Computed values

crystal & space group & system & method & remark & result \\
\hline
W$_{48}$Si$_{12}$C$_{40}$ in amorphous form & - & rapidly cooled from the liquid state & r2SCAN on PBEsol geometries & some light atoms bonded to each other; a learned potential made the glass & approx. PDOS_W(E$_{F}$)/ΣPDOS(E$_{F}$) 88 %; approx. PDOS_Si(E$_{F}$)/ΣPDOS(E$_{F}$) 3 %; approx. PDOS_C(E$_{F}$)/ΣPDOS(E$_{F}$) 10 % \\
amorphous In-Ga oxide (In:Ga = 3:1) & - & Ga atom (bonded to 4 O at 1.81 to 1.96 Å), defect-free, quenched sample 8 & HSE06 on r2SCAN geometries & such values missed their lab check; a learned potential made the glass & gallium-71 quadrupolar coupling C_Q 28.8 MHz \\
W segregated to the coincidence interface between Rh(111) and Ti(0001) & - & interfacial solute density of one atom per 1.00 nm², 16:13 surface cells in coincidence at 13.9°, titanium layer strained by 1.6% and 1.6% & RPBE & the same calculation in r2SCAN missed its lab check; an idealized interface, with no sites tried inside the Ti; the conductor would break within itself first & Rice-Wang change in work of separation per solute atom, solute on the Ti fracture surface (negative if embrittling) 3.13 eV \\
(100) face of MgO with no adsorbed species & - & one impact of a neutral 35 eV Ar atom, incident along the normal, aimed at a point 0.1 Å from the middle of the widest gap between the top atoms, on a line that passes 1.40 Å from O at the top and 1.45 Å from Mg at the top, slab at 0 K, depths below the host's highest atom, negative above it & r2SCAN molecular dynamics & the total energy wasn't well conserved; one trajectory, not a mean & change in potential energy ΔU at t = 30.1 fs 15.10 eV; change in potential energy ΔU at t = 44.3 fs 20.25 eV; change in potential energy ΔU at t = 125 fs 21.97 eV; change in potential energy ΔU at t = 152.3 fs 16.60 eV; change in potential energy ΔU at t = 186 fs 14.73 eV; change in potential energy ΔU at t = 207.9 fs 12.05 eV \\
amorphous InGaZnO$_{4}$ slab bearing 6.9 OH per square nanometer of surface & - & band of the O-H stretch of OH bonded to Ga (one mode per cell) at the reacting site after the step O-H* + SiMe3(NMe2) → O-SiMe3* + HNMe2, slab model with a cell area of 1.2 nm² & rev-vdW-DF2 & not checked against measurements; one small patch, and a learned potential made the glass; the product may have lower forms & IR intensity per cell with the field normal to the surface 2.4 km/mol \\
bare Al(111) & - & ordered monolayer of the thiol C18H38S (R-SH → RS* + ½ H2, R = octadecyl), 3.63 molecules per nm², 1 per cell & rev-vdW-DF2 & this kind of calculation missed its lab check; such changes were mostly too negative; a thicker slab binds a little more weakly & work function shift ΔΦ on coating -0.87 eV \\
an O vacancy with added S near the interface of amorphous HfO2 on amorphous InGaZnO4 & - & 0.8 Å into the amorphous InGaZnO4 from interface 1 & HISS & one site in one model; the passivant doesn't stay bonded at the defect; includes a wider rearrangement of the stack; an unsure charge correction; the same calculation in HSE06 missed its lab check & ε(+6/+4) − E$_{VBM}$, a-InGaZnO$_{4}$ 2.41 eV \\
amorphous In-Zn oxide (In:Zn = 1:2) & - & Zn atom (neighbours O at 1.97, 1.97 and 1.97 Å; H at 1.73 Å; nearest metal In at 3.00 Å; 1.73 Å from the defect) at an O vacancy with two H 4.3 Å away (charge 0; as two H on metals; the missing O was bonded to 4 In; the metals nearest to the vacant site are In at 2.2 Å, In at 2.7 Å, In at 2.7 Å, In at 2.9 Å and Zn at 3.0 Å) & r2SCAN ΔSCF & not checked against measurements; a learned potential made the glass; includes a lasting rearrangement of the glass & zinc 2p core-level binding energy minus its mean value in the film without defects 0.18 eV \\
vertical heterostructure of one WSe$_{2}$ monolayer on one polar α-In$_{2}$Se$_{3}$-type Ga$_{2}$Se$_{3}$ monolayer & - & 2×2/√3×√3 stacking, 30° rotation, mismatch taken up by the polar layer, its dipole and fourfold-coordinated side facing WSe$_{2}$ & r2SCAN+rVV10 & not checked against measurements & electrostatic potential step ΔV (upper minus lower vacuum) 1.220 V \\
non-crystalline In–Ga–Zn oxide with [In]:[Ga]:[Zn] = 1:1:4 & - & Zn atom (neighbours O at 1.92, 2.00 and 2.12 Å; H at 1.63 Å; nearest metal Ga at 2.93 Å; 1.64 Å from the defect) at an O vacancy with one H 3.8 Å away (charge -1; as H on metal; the missing O was bonded to 1 In, 1 Ga and 2 Zn; the metals nearest to the vacant site are Zn at 1.6 Å, In at 1.6 Å, Zn at 2.1 Å, Zn at 2.4 Å and Ga at 2.9 Å) & HSE06 ΔSCF on r2SCAN geometries & not checked against measurements; a learned potential made the glass; it may ionize in a larger cell; metals trap two of the electrons, and in HSE06 such forms are almost never as stable as charge +1; without the cell's charged background, about 0.2 eV higher per unit of positive charge & zinc 2p core-level binding energy minus its mean value in the film without defects 0.60 eV \\
tantalum diboride & P6/mmm, No. 191 & bound O–vacancy pair, with the vacancy on the B site,, O adjacent to 1 B, relative to the vacancy-free host and O$_{2}$ gas, pure B as reservoir for the removed B & DFT (r2SCAN) & not checked against measurements; the real crystal is probably full of vacancies, unlike this ideal one & energy of solution ΔE$_{sol}$ (ZPE not included) 0.34 eV; solution energy E$_{sol}$ including zero-point energy 0.39 eV \\
Sb-for-Zr substitution in amorphous Ru$_{50}$Zr$_{50}$ & - & mean across local environments, one per site & DFT (r2SCAN) & not checked against measurements; a learned potential made the glass; only 1 site gave a value; sites were chosen for an easy hop of the host's atom & binding energy of the solute–V_Zr pair at neighbouring sites (positive = bound) 0.25 eV; hopping barrier to a neighbouring vacant Zr site 0.25 eV \\
subsurface interstitial Si under the Al-terminated γ-TiAl(110) surface & - & indices of the four-atom cell, 1.5 Si atoms/nm², most stable site up to 2.15 Å deep & r2SCAN+rVV10 on rescaled rev-vdW-DF2 geometries & the same calculation in rev-vdW-DF2 missed its lab check on pure metals; the slab may have a lower magnetic state; a whole plane shifted sideways, so it may depend on the slab's size; metastable, as a structure with a displaced host atom lies over 1 eV lower & absorption energy (Si taken from solid Si, negative if exothermic) 2.23 eV \\
amorphous In-Ga-Zn oxide (In:Ga:Zn = 1:3:2) & - & O atom (bonded to 3 Ga; 2.09 Å from the defect) at an O vacancy with one H 3.9 Å away (charge -1; as H on metal; the missing O was bonded to 1 Ga and 3 Zn; the metals nearest to the vacant site are Ga at 1.6 Å, Zn at 1.6 Å, Ga at 2.0 Å, Ga at 3.2 Å and Ga at 3.3 Å) & DFT (r2SCAN) & such values missed their lab check; a learned potential made the glass; it may ionize in a larger cell; metals trap two of the electrons, and in HSE06 such forms are almost never as stable as charge +1 & nuclear quadrupole coupling constant C_Q of ¹⁷O 5.07 MHz; quadrupole asymmetry parameter η 0.73 \\
zincite (zinc oxide) & - & Ag$_{Zn}$–Li$_{Zn}$ pair, charge -1, spin 1/2, about Cs symmetry, nucleus: O with 3 Zn at 1.94 to 1.95 Å and 1 Ag at 2.31 Å, 2.31 Å from the atom with the most spin, mean of 2 alike & hybrid DFT (HSE06) & - & smallest-magnitude principal value of the ¹⁷O hyperfine tensor -9.18 MHz; intermediate-magnitude principal value of the ¹⁷O hyperfine tensor -9.26 MHz; ¹⁷O principal hyperfine coupling constant (largest in magnitude) -49.9 MHz; core contribution to the ¹⁷O Fermi contact term 11.4 MHz \\
bond-breaking step MoOCl$_{4}$* → MoOCl$_{3}$* + chlorine adatom on molybdenum (321) with a preadsorbed CO density of 7.2 nm⁻² & - & periodic surface cell of 1.11 square nanometres & r2SCAN+rVV10//rev-vdW-DF2 & the same calculation in rev-vdW-DF2 missed its lab check on clean surfaces' barriers; the layer rearranges into a higher form than its reference, and a lower one may exist; any barrier to entering the layer is left out & apparent activation energy relative to the gas-phase reactant -4.48 eV \\
Ir & Fm-3m & randomly placed Ge atoms on Ir sites, 2.9 per 100 lattice sites & DFT (PBEsol) & - & typical spacing from one germanium atom to the closest other germanium atom 4.50 Å; typical interatomic distance from germanium to the closest iridium atom 2.67 Å; typical spacing from one iridium atom to the closest other iridium atom 2.70 Å \\
silicon carbodiimide nitride & Aea2, No. 41 & Sc$_{Si}$ & DD-RSH-CAM & - & minimum Sc–N interatomic distance in charge state +1 1.98 Å; distance of the Sc atom from the lattice site, charge +1 0.29 Å; minimum Sc–N interatomic distance in charge state 0 1.99 Å; distance of the Sc atom from the lattice site, charge 0 0.23 Å; minimum Sc–N interatomic distance in charge state -1 2.02 Å; distance of the Sc atom from the lattice site, charge -1 0.28 Å \\
N_O near the Al$_{2}$O$_{3}$/GaN(0001) interface & - & 2.7 Å into the amorphous Al2O3 from interface 1, the Ga face, (0001), of GaN against Al2O3, at a site bonded to 3 Al, Fermi level at the VBM of GaN, against N2 molecules and O2 molecules & hybrid DFT (HSE06) & one site in one model; not checked against measurements & E^f (q = 0) 4.92 eV; E^f (q = -1) 6.39 eV \\
perovskite cell of 8 KTaO$_{3}$ units with 2 of its tantalum atoms replaced by niobium & - & SG Cm, 1 SQS cell, unstressed & HSE06 on r2SCAN+rVV10 geometries & not checked against measurements & theoretical band gap 3.44 eV \\
H-passivated Si(001)-(2×1) with +3.0% biaxial in-plane strain & - & neutral S atom on Si's site, 2.51 nm² simulation cell & HSE06-D3(BJ)//r2SCAN+rVV10 & r2SCAN+rVV10 missed its lab check; its electronic state is in doubt; may include the trapping of the dopant's carrier; the dopant has lost some of that site's bonds & E$_{seg}$, 9th → 6th layer (negative if favorable) -0.15 eV \\
the reaction CH3C(CH2)CH2* → tmm* + H* on Al-terminated NiAl(100) & - & tmm: trimethylenemethane & r2SCAN+rVV10//rev-vdW-DF2 & the same calculation in rev-vdW-DF2 missed its lab check & transition-state energy relative to the adsorbed reactant 0.86 eV \\
antiparallel bilayer of CdI2-type ZnI2 midway between AbC AcB and AbC BaC stacking & - & atomic planes listed from the bottom, A/B/C for anions and a/b/c for cations & HSE06-D3(BJ) on r2SCAN+rVV10 geometries & not checked against measurements; sensitive to the layer spacing, which this method didn't relax & total energy relative to the AbC AcB stacking 19.53 meV per unit cell \\
V_O–H pair near the Al$_{2}$O$_{3}$/Al$_{0.25}$Ga$_{0.75}$N(0001) heterointerface & - & Ga-face (0001) Al$_{0.25}$Ga$_{0.75}$N/a-Al$_{2}$O$_{3}$ interface 1, 0.8 Å into the Al$_{2}$O$_{3}$ & DFT (r2SCAN) & one site in one model; a nearby site is lower; a lower state of another sort isn't counted; a lower structure may be missing; the passivant doesn't stay bonded at the defect; not checked against measurements & H binding energy, E$_{F}$ at the top of the Al$_{0.25}$Ga$_{0.75}$N valence band, reference interstitial H 4.8 Å into amorphous Al$_{2}$O$_{3}$, positive when bound -1.25 eV \\